DFT results

DFT-PBEsol predicts that monoclinic sodium lithium tungsten oxide (NaLiW2O4) [C2/m] (+4.5% uniaxial strain along [010]) has a density of states within about 0.2 eV of the Fermi level of 0.165 states/eV per atom and a uniaxial stress, positive in tension of 14.09 GPa.
DFT-r2SCAN gives cubic Rb-Bi compound RbBi2 [Fd-3m] (on the lattice of CsBi2) (remark: doubtful: the k-mesh, or the interpolation on it, may be too coarse) a density of states within about 0.2 eV of the Fermi level of 0.645 states/eV per atom.
DFT-PBE predicts that Hf2Ni2GeSi3 [Pm] has a density of states within about 0.2 eV of the Fermi level of 0.545 states/eV per atom.
GFN1-xTB (tight binding) predicts that trigonal GeSi4C4Sn [P3m1] (-1% biaxial strain in the (10-10) plane) has a density of states within about 0.2 eV of the Fermi level of 0.054 states/eV per atom, an energy relative to the unstrained cell of 2.805 meV/atom and a mean in-plane stress, positive in tension of -3.422 GPa.
DFT-r2SCAN predicts that hexagonal hafnium carbide (Hf3C2) [P63/mmc] (at 3 GPa) has a density of states within about 0.2 eV of the Fermi level of 0.242 states/eV per atom.
DFT-r2SCAN gives orthorhombic Au-Cu-Sn compound AuCuSn2 [Pmma] (+3% shear strain between [100] and [001]) a density of states within about 0.2 eV of the Fermi level of 0.332 states/eV per atom.
DFT-PBE gives RbCuGaN2 [P-4m2] (on the lattice of RbCuAlN2) a density of states within about 0.2 eV of the Fermi level of 0.408 states/eV per atom, a spin polarisation near the Fermi level of 3.53 % and a largest spin moment on one atom of 0.376 μB.
AM05 predicts that rhombohedral vanadium aluminum oxide (VAlO3) [R32] (+1% biaxial strain in the (0001) plane) (remark: doubtful: the average over energy may be far from the value at the Fermi level itself, and can even change the other way) has a density of states within about 0.2 eV of the Fermi level of 0.484 states/eV per atom.